{"formula": "amorphous InGaZnO4 (cooled at 270 K/ps)", "case": "O vacancy holding one H (charge 0; with one electron trapped on metals)", "xc": "LAK on r²SCAN geometries", "remark": "not checked against measurements; a learned potential made the glass; such forms are almost never the stable ones; some sites may ionize in a larger cell; some sites aren't minima in HSE06; some sites have a separate and much higher structure than the next lower charge's", "standard deviation σ of the entire electron paramagnetic resonance spectrum due to indium, gallium and hydrogen hyperfine splittings, mean of 21 sites [mT]": 446.4, "narrowest overall EPR linewidth (standard deviation) from In, Ga and H hyperfine interactions across 21 sites [mT]": 74.3, "second-moment width √M2 of the whole EPR spectrum from In, Ga and H hyperfine couplings (highest of 21 sites) [mT]": 757.4, "1σ variation in the total rms hyperfine broadening of the ESR spectrum by In, Ga and H nuclei over 21 sites [mT]": 232.3}